Compound & Theory & Remark & Result \\
\hline
a-SiO$_{2}$-SrO-K$_{2}$O (22.8 mol% SrO and 8.7 mol% K$_{2}$O, balance SiO$_{2}$) & r²SCAN+rVV10 & a learned potential made the glass & mass density 2.852 g/cm3; elastic modulus (E) 53.1 GPa; average cation CN 5.04; avg. bond length 2.168 Å; formation energy per atom (E$_{form}$) -3.01 eV atom⁻¹ \\
a-ZrO$_{2}$-Bi$_{2}$O$_{3}$-PbO (23.5 mol% PbO and 17.6 mol% Bi$_{2}$O$_{3}$, balance ZrO$_{2}$) & r²SCAN+rVV10 & a learned potential made the glass & mass density 6.706 g/cm3; elastic modulus (E) 64.2 GPa; average cation CN 5.55; avg. bond length 2.213 Å; formation energy per atom (E$_{form}$) -2.59 eV atom⁻¹ \\
a-SiO$_{2}$-La$_{2}$O$_{3}$-TiO$_{2}$-B$_{2}$O$_{3}$ (18.2 mol% La$_{2}$O$_{3}$, 12.1 mol% TiO$_{2}$ and 3 mol% B$_{2}$O$_{3}$, balance SiO$_{2}$) & r²SCAN+rVV10 & a learned potential made the glass & mass density 3.825 g/cm3; elastic modulus (E) 73.6 GPa; average cation CN 5.01; avg. bond length 2.028 Å; formation energy per atom (E$_{form}$) -3.23 eV atom⁻¹ \\
amorphous W$_{0.5}$Ir$_{0.4}$Ta$_{0.1}$ alloy & r²SCAN & a learned potential made the glass & mass density 19.45 g/cm3; average CN 12.1; avg. bond length 2.823 Å; formation energy per atom (E$_{form}$) 0.00352 eV atom⁻¹ \\
a-Bi$_{2}$O$_{3}$-PbO-Nb$_{2}$O$_{5}$ (40 mol% PbO and 5.6 mol% Nb$_{2}$O$_{5}$, balance Bi$_{2}$O$_{3}$) & r²SCAN+rVV10 & a learned potential made the glass & mass density 8.130 g/cm3; elastic modulus (E) 37.9 GPa; average cation CN 4.82; avg. bond length 2.278 Å; formation energy per atom (E$_{form}$) -1.42 eV atom⁻¹ \\
amorphous Si76Zr24 oxide & r²SCAN+rVV10 & a learned potential made the glass & mass density 2.845 g/cm3; elastic modulus (E) 65.2 GPa; average cation CN 4.34; avg. bond length 1.750 Å; formation energy per atom (E$_{form}$) -3.09 eV atom⁻¹ \\
a-Bi$_{2}$O$_{3}$-La$_{2}$O$_{3}$-TeO$_{2}$ (33.3 mol% TeO$_{2}$ and 14.2 mol% La$_{2}$O$_{3}$, balance Bi$_{2}$O$_{3}$) & r²SCAN+rVV10 & a learned potential made the glass & mass density 7.470 g/cm3; elastic modulus (E) 46.4 GPa; average cation CN 5.15; avg. bond length 2.280 Å; formation energy per atom (E$_{form}$) -1.68 eV atom⁻¹ \\
a-Ta$_{2}$O$_{5}$-TiO$_{2}$ (37.9 mol% Ta$_{2}$O$_{5}$, balance TiO$_{2}$) & r²SCAN+rVV10 & a learned potential made the glass & mass density 6.311 g/cm3; elastic modulus (E) 101 GPa; average cation CN 5.69; avg. bond length 1.950 Å; formation energy per atom (E$_{form}$) -3.13 eV atom⁻¹ \\
amorphous Ca50La30Zr20 & r²SCAN & a learned potential made the glass & mass density 3.560 g/cm3; average CN 12.2; avg. bond length 3.741 Å; formation energy per atom (E$_{form}$) 0.168 eV atom⁻¹ \\
a-As$_{24}$S$_{53.5}$Sb$_{11}$Si$_{11.5}$ & a learned potential & - & mass density 2.991 g/cm3; number density (ρ$_{N}$) 34.80 atoms/nm³; mean coordination number (MCN) 2.593 \\
a-Ge$_{13}$S$_{63}$Sb$_{24}$ & a learned potential & - & mass density 3.415 g/cm3; number density (ρ$_{N}$) 34.94 atoms/nm³; mean coordination number (MCN) 2.528 \\
a-SiO$_{2}$-La$_{2}$O$_{3}$-Al$_{2}$O$_{3}$ (23.1 mol% La$_{2}$O$_{3}$ and 5.1 mol% Al$_{2}$O$_{3}$, balance SiO$_{2}$) & r²SCAN+rVV10 & a learned potential made the glass & mass density 4.087 g/cm3; elastic modulus (E) 80.2 GPa; average cation CN 5.24; avg. bond length 2.091 Å; formation energy per atom (E$_{form}$) -3.31 eV atom⁻¹ \\
a-Ge$_{19}$S$_{34}$Te$_{47}$ & r²SCAN+rVV10 & a learned potential made the glass & mass density 4.407 g/cm3; elastic modulus (E) 18.2 GPa; average CN 2.42; avg. bond length 2.471 Å; formation energy per atom (E$_{form}$) -0.0869 eV atom⁻¹ \\
a-As$_{42}$Te$_{58}$ & r²SCAN+rVV10 & a learned potential made the glass & mass density 5.409 g/cm3; elastic modulus (E) 19.6 GPa; average CN 2.51; formation energy per atom (E$_{form}$) 0.118 eV atom⁻¹ \\
amorphous Ge30Ga25Zn25W20 oxide & r²SCAN+rVV10 & a learned potential made the glass & mass density 5.213 g/cm3; elastic modulus (E) 61.5 GPa; average cation CN 4.49; avg. bond length 1.867 Å; formation energy per atom (E$_{form}$) -1.89 eV atom⁻¹ \\
a-ZnO-SiO$_{2}$-WO$_{3}$ (30 mol% SiO$_{2}$ and 19 mol% WO$_{3}$, balance ZnO) & r²SCAN+rVV10 & a learned potential made the glass & mass density 4.772 g/cm3; elastic modulus (E) 57.2 GPa; average cation CN 4.31; avg. bond length 1.846 Å; formation energy per atom (E$_{form}$) -2.23 eV atom⁻¹ \\